Simulation summary

Within r²SCAN+SOC, Mg4Pd3In [P4/mmm] is found to have a density of states within about 0.4 eV of the Fermi level of 0.331 states/eV per atom.
Within DFT (PBEsol), Al substituting for Ni (site 6 of 8) in MnFe3Co4Ni8 [Pmm2] (12.5% Al) is found to have a density of states within about 0.4 eV of the Fermi level of 0.955 states/eV per atom, a spin polarisation near the Fermi level of -26.73 %, a net spin moment of the cell of 20.54 μB and a largest spin moment on one atom of 3.112 μB.
Within LDA+SOC, Re_Fe (6-fold site) in magnetite (ferroferric oxide) (16.7% Re) (remark: doubtful) is found to have a density of states within about 0.4 eV of the Fermi level of 0.887 states/eV per atom, a net spin moment of the cell of 19.06 μB, a largest spin moment on one atom of 3.535 μB and a largest orbital moment on one atom, in size of 0.108 μB.
orthorhombic Al8Cu3Ag2 [Cmmm] was studied in hybrid DFT (HSE06), where its density of states within about 0.4 eV of the Fermi level equals 0.219 states/eV per atom.
Ba4Mg3Ag [P4/mmm] was studied in hybrid DFT (HSE06), where its density of states within about 0.4 eV of the Fermi level equals 0.825 states/eV per atom.
Within DFT-LDA, triclinic Sn2NbTaS4Se4 [P-1] is found to have a density of states within about 0.4 eV of the Fermi level of 0.363 states/eV per atom.
Within vdW-DF2, monoclinic Sn2Cu2As3Sb [C2] is found to have a density of states within about 0.4 eV of the Fermi level of 0.435 states/eV per atom.
Ni9Hf7Ti2 [Cm] was studied in OFR2, where its density of states within about 0.4 eV of the Fermi level equals 0.959 states/eV per atom.
orthorhombic WTa5 [Cmmm] was studied in TM, where its density of states within about 0.4 eV of the Fermi level equals 1.109 states/eV per atom.
Within hybrid DFT (HSE06), cubic FeIn7Pt4 [Fd-3m] (far pair) is found to have a density of states within about 0.4 eV of the Fermi level of 0.350 states/eV per atom, a net spin moment of the cell of 6.52 μB and a largest spin moment on one atom of 3.593 μB.
Within MS2, Cr3Si-type AlMo3 is found to have a density of states within about 0.4 eV of the Fermi level of 0.452 states/eV per atom.
Within SG4, ScCu2Si2 [I4/mmm] is found to have a density of states within about 0.4 eV of the Fermi level of 0.247 states/eV per atom.
Mg4SnSb [P4/mmm] was studied in DFT (r2SCAN) (remark: doubtful), where its density of states within about 0.4 eV of the Fermi level equals 0.374 states/eV per atom.
Within DFT (r2SCAN), Ge_Pd⁰ in tetragonal PdZr2Ge2 [P4/mbm] (30-atom cell) is found to have a density of states within about 0.4 eV of the Fermi level of 0.429 states/eV per atom.
orthorhombic NiHfSc [Pnma] was studied in mBEEF, where its density of states within about 0.4 eV of the Fermi level equals 0.713 states/eV per atom.
Within DFT (PBEsol), V_Co⁰ in tetragonal CoTiSi [P4/nmm] (24-atom cell) is found to have a density of states within about 0.4 eV of the Fermi level of 0.777 states/eV per atom.
monoclinic Mo3P (trimolybdenum phosphide) [C2] was studied in BEEF-vdW, where its density of states within about 0.4 eV of the Fermi level equals 0.714 states/eV per atom.
Cl substituting for O (6-fold site) in Ca10Bi4O3 [I4/mmm] (1 in 6) was studied in N12, where its density of states within about 0.4 eV of the Fermi level equals 0.497 states/eV per atom.
Within optB88-vdW, alpha-tungsten is found to have a density of states within about 0.4 eV of the Fermi level of 0.483 states/eV per atom.
Se_Te (site 2 of 2) in orthorhombic La4GeTe3 [Cmmm] (1 in 12) was studied in DFT (r2SCAN), where its density of states within about 0.4 eV of the Fermi level equals 0.447 states/eV per atom.
Within optB88-vdW, monoclinic SnIrSe4 [C2/m] is found to have a density of states within about 0.4 eV of the Fermi level of 0.606 states/eV per atom.
Within DFT-LDA, Ge_Al (site 1 of 4) in trigonal Al8LaMg3 [P3m1] (12.5% Ge) is found to have a density of states within about 0.4 eV of the Fermi level of 0.440 states/eV per atom.
Within rVV10, Zr2Br5Cl [Amm2] is found to have a density of states within about 0.4 eV of the Fermi level of 0.673 states/eV per atom.
Within BEEF-vdW, a neutral Cr-on-P antisite (9-fold site) in UCr6P4 [P-6m2] (33-atom cell) is found to have a density of states within about 0.4 eV of the Fermi level of 1.185 states/eV per atom.